Computed values

compound; case; functional; remark; Rice-Wang change in the work of separation per solute atom (negative if embrittling) (solute left where the cleavage finds it) [eV]; change in the work of separation per area (solute left where the cleavage finds it) [J/m²]
N at the Σ3 (112)[1-10] symmetric tilt grain boundary in bcc Mo; one solute atom per 0.73 nm²; DFT-r2SCAN; only its sign was checked against measurements; -0.46; -0.10